First-principles data

formula & space group & system & functional & remark & result \\
\hline
amorphous InGaZnO4 of low density (4.75 g/cm³) & - & Zn atom (bonded to 4 O; 2.44 Å from the defect) at interstitial H (charge -1; as a hydroxyl; nearest metals Zn at 2.4 Å, In at 2.5 Å, Zn at 2.5 Å, Zn at 2.9 Å and Ga at 3.1 Å) & HSE06 on r2SCAN geometries & such values missed their lab check; a learned potential made the glass; metals trap two of the electrons, and in HSE06 such forms are almost never as stable as charge +1; the sign means little, as η is near 1 & quadrupole coupling C_Q of ⁶⁷Zn -12.4 MHz \\
α-Si3N4 & P31c & interstitial Al & r2SCAN meta-GGA & - & Bader charge of the Al atom (defect charge +3) 2.48 e; Bader charge of the Al atom (defect charge +2) 1.75 e; Bader charge of the Al atom (defect charge -2) 2.52 e; Bader charge of the Al atom (defect charge -3) 2.52 e \\
amorphous In-Ga-Zn oxide (In:Ga:Zn = 4:2:3) & - & O atom (neighbours Zn at 1.91 Å (which has 4 O), Zn at 2.04 Å (5 O), In at 2.12 Å (6 O)), defect-free, quenched sample 4, rearranged to a lower form, 1 eV broadening, energy scale calibrated to ZnO's measured peak & r2SCAN with half a core hole & not checked against measurements; a learned potential made the glass & peak cross-section of the O K-edge absorption (1st of 4 peaks) 0.96 Mb; peak cross-section of the O K-edge absorption (2nd of 4 peaks) 0.90 Mb; peak cross-section of the O K-edge absorption (3rd of 4 peaks) 0.60 Mb; peak cross-section of the O K-edge absorption (4th of 4 peaks) 0.50 Mb \\
amorphous InGaO_x (In/Ga = 1/2) & - & O atom (bonded to 1 In and 2 Ga; 3.67 Å from the defect) at interstitial H (charge -1; as a hydroxyl; nearest metals Ga at 2.5 Å, In at 2.6 Å, Ga at 2.7 Å, In at 2.7 Å and In at 3.5 Å) & HSE06 on r2SCAN geometries & such values missed their lab check; a learned potential made the glass; metals trap two of the electrons, and in HSE06 such forms are almost never as stable as charge +1; includes a lasting rearrangement of the glass & quadrupole coupling C_Q of ¹⁷O 4.71 MHz \\
intermediate of the gas-phase ligand exchange InCp + AlH3 → InH + AlH2Cp & - & S = 0, new bonds formed and old bonds not yet broken & ωB97M-V//ωB97X-D3(BJ) & not checked against measurements & enthalpy at 298 K relative to the separated reactants -45.7 kJ/mol \\
SiO$_2$ (amorphous, surface OH: 4.1 nm⁻²) & - & band of the bend of OH bonded to Si (mixed with the Si-O stretch of OH bonded to Si; motion of the slab's own bonds; the higher in wavenumber of 2 such; one mode per cell) at the reacting site before the step O-H* + Si(nPr)Cl3 → O-Si(nPr)Cl2* + HCl, simulation cell of 1.5 nm² & rev-vdW-DF2 & not checked against measurements; one small patch, and a learned potential made the glass; less sure, as it couples to atoms that were held & infrared intensity (per cell, field normal to the surface) 87 km/mol \\
beta-Ga2O3 & C2/m & C on O's site, on the O site with 3 Ga neighbours at a mean 1.87 Å, net spin 0 μB at charge +2 and 1 μB at charge +1, in a metastable form at charge +2 & DD-r2SCAN & one charge is never the lowest (negative U); a lower electronic state was found; the host also self-traps holes; such barriers missed their lab check, and real ones can be far lower & classical capture barrier from the configuration-coordinate curves (hole capture at charge +1) 0.06 eV; Marcus capture barrier (hole capture at charge +1) 0.03 eV \\
the reaction Al(CH3)2Cl* → Al(CH3)Cl* + CH3* on Mo(321) & - & - & RPBE//rev-vdW-DF2 & this method puts whole depositions too far uphill & reaction energy (each species adsorbed separately) -0.68 eV \\
adsorbate-free Ru (0001) facet & - & surface Ru atom (bonded to H and 9 Ru; level with the adsorbate-free surface's top heavy atom; one of 4 alike) beside reacted Si2H6 (split into H2Si2 (on Ru) and 4 × H (on Ru)), adsorbate coverage of 0.99 per nm² & r2SCAN on r2SCAN+rVV10 geometries & other products may be lower & Bader charge of Ru (ground state) 0.01 e; Bader charge of Ru (with the core hole, counting its charge) -0.27 e; range of the initial-state Ru 3d5/2 shifts over the like atoms (highest less lowest) 0.05 eV \\
orthorhombic PtSi & Pnma, No. 62 & unsupported (010) film with a thickness of 0.54 nm, made, 3-layer slab at 300 K, current in the [100] direction, from site projections within atomic spheres & r2SCAN meta-GGA & - & share of the ballistic conductance (layer 1 from the top, Pt/Si) 37.2 %; share of the ballistic conductance (layer 2 from the top, Pt/Si) 25.6 % \\
Ti(OiPr)4 adsorbed on bare bixbyite In2O3(111) & - & coverage 0.56 × 10¹⁴ cm⁻², molecular state & ωB97M-V//r2SCAN+rVV10 & not checked against measurements & adsorption energy (negative if bound) -3.26 eV \\
atomic H adlayer on the Si/Ti-terminated C54-TiSi$_2$(131) surface (a < b < c) & - & A = 1.11 nm² & r2SCAN+rVV10//rev-vdW-DF2 & not checked against measurements; the surface itself rearranges & mean formation energy per adsorbate (21.7 per nm², against H2(g)) -0.14 eV; mean formation energy per adsorbate (23.5 per nm², against H2(g)) -0.09 eV \\
orthorhombic I & Immm, No. 71 & r2SCAN-relaxed structure, a < b < c & PBEsol + Boltzmann transport with a constant mean free path & not checked against measurements; without dispersion, so weakly bound layers or chains may lie too far apart; the lattice has imaginary phonons at 295 K in one or more functionals & transverse orbital magnetoresistance Δρ/ρ (averaged over three axes, with field times mean free path at 100 T nm) 0.28 %; transverse orbital magnetoresistance Δρ/ρ (averaged over three axes, with field times mean free path at 1000 T nm) 12 %; longitudinal orbital magnetoresistance Δρ/ρ (averaged over three axes, with field times mean free path at 100 T nm) 0.33 %; longitudinal orbital magnetoresistance Δρ/ρ (averaged over three axes, with field times mean free path at 1000 T nm) 8.5 % \\
ytterbium-doped wurtzite GaN (16.7% of cation sites) & - & zero pressure, one Ga$_{40}$Yb$_8$N$_{48}$ SQS & r2SCAN+rVV10 & - & mean Bader charge of Ga 1.64 e; mean Bader charge of Yb 1.94 e; mean Bader charge of N -1.69 e \\
gas-phase abstraction from SiH$_3$N(CH$_3$)$_2$ by CH$_3$ to form SiH$_3$N(CH$_2$)(CH$_3$) and CH$_4$ & - & - & r2SCAN-D4//ωB97X-D3(BJ) & the same calculation in ωB97M-V missed its lab check on activation energies & activation enthalpy at 298 K (from separated reactants, doublet path) 19.3 kJ/mol \\
Ni diffusion along the Σ5 (001) twist grain boundary in fcc Cu & - & - & DFT (PBEsol) & the same calculation in r2SCAN missed its lab check; may depend on the cell's width & energy of the Ni interstitial or interstitialcy above the most stable state of Ni there 0.72 eV \\
conversion of H$_2$O and GeH$_2$F(GeH$_3$) to H$_2$ and GeHF(OH)(GeH$_3$) in an aqueous medium & - & undissociated solutes at 1 mol L⁻¹ in pure water, no explicit solvent molecules & DLPNO-CCSD(T)/CBS//B3LYP-D4 plus ωB97M-V/SMD solvation & checked against only a few measurements & Gibbs energy of reaction at 25 °C -15.7 kJ/mol \\
L12 Al3Sc & Pm-3m & - & DFT (PBEsol) & not checked against measurements & electron-phonon coupling constant λ 0.193; transport electron-phonon coupling constant λ_tr 0.199; logarithmic average phonon energy ω_log 29.2 meV \\
cubic TiN & Fm$\bar{3}$m, No. 225 & Nb replacing Ti at the metal-centered coherent twin boundary (cations on the twin plane), (111), & r2SCAN meta-GGA & - & Bader charge of Nb (on the site nearest the fault plane) 1.70 e; distance from Nb to its nearest atom (on the site nearest the fault plane) 2.178 Å; Bader charge of Nb (far from the fault) 1.90 e; distance from Nb to its nearest atom (far from the fault) 2.162 Å; relaxation volume (far from the fault) 2.7 Å³ \\
GaF$_3$(01$\bar{1}$2) slab at its fivefold-coordinated site & - & reaction Ga(OCH3)* + F* + Si(CH3)3(OCH3)(g) → Ga(OCH3)2* + SiF(CH3)3(g) at a top Ga atom (originally bonded to 5 F), cell area 2.01 nm² & HSE06-D3(BJ)//r2SCAN+rVV10 & not checked against measurements; a state may be metastable & reaction energy of the ligand's uptake -0.25 eV \\
porous organosilicate glass (SiCOH) with two methyl groups to three Si (modelled as Si27C18O45H54) & - & reaction Si-CH3 + H2O → Si-OH + CH4 of one molecule with one Si-CH3 bond, at one 1.84 Å bond picked for a low transition state, with the attacked Si bonded to 3 O and 1 C, and the leaving C to 3 H and 1 Si at angles of 110°, 111° and 111° to the bond & r2SCAN on r2SCAN+rVV10 geometries & barely checked against measurements; the glass is a bond-switching model; probably about 0.2 eV too low, to judge by coupled cluster on molecules & activation barrier (from the molecule's lowest state beside the bond) 1.95 eV \\
a free-standing (110) film of 8 cation layers cut from polar orthorhombic (Pca21) HfO2 & - & polar axis c, with 1 HCl taken up on each face per 36 Å² cell & one-shot HSE06 on r2SCAN+rVV10 orbitals and geometries & this method missed its lab check; sensitive to the arrangement of H; the k-mesh can miss a band edge & ionisation energy (from the bulk band edge, mean of both faces) 8.86 eV \\
Hf$_{0.5}$Zr$_{0.5}$O$_2$/SiO$_2$ (IL)/Si(001) & - & O atom (bonded to 1 Si at 1.60 Å and 2 Hf at 2.21 to 2.35 Å; 0.2 Å into the amorphous Hf0.5Zr0.5O2 from the SiO2/Hf0.5Zr0.5O2 interface nearest the channel's upper face) in a stack & PBEsol ΔSCF on HSE06 geometries & atoms' shifts narrowly missed their lab check; one small model of the interface; a final state kept from drawing electrons into an empty level; includes this model's interface dipole & core-level O 1s binding-energy shift (relative to the mean line inside the amorphous SiO2 on the channel's upper face) -0.89 eV; initial-state part of the O 1s shift (relative to the mean line inside the amorphous SiO2 on the channel's upper face) -0.25 eV; final-state (screening) part of the O 1s shift (relative to the mean line inside the amorphous SiO2 on the channel's upper face) -0.64 eV \\
Cu$_2$O(100) model of Cu native oxide with 5.6 bridging OH nm⁻² compared with amorphous SiO$_2$ with 4.1 OH nm⁻² & - & initial uptake of MoCl5 after the inhibitor butylphosphonic acid (100 Pa; a full layer wherever it stays), precursor gas at 10 Pa & transition-state theory on rev-vdW-DF2//r2SCAN+rVV10 (no better than guessing on published processes) & this method missed its lab check on sticking probabilities; first steps on ideal surfaces, not a film's selectivity; one patch of a glass that a learned potential made; the slab has a lower form; this approach missed its lab check on selectivity; uptake on SiO2 is rough; uptake on oxidised Cu may be too low & log10 of the uptake rate on oxidised Cu over that on SiO2 (250 °C) -41.6; log10 of the uptake rate on oxidised Cu over that on SiO2 (400 °C) -32.1; log10 of the uptake rate on oxidised Cu over that on SiO2 (550 °C) -26.1 \\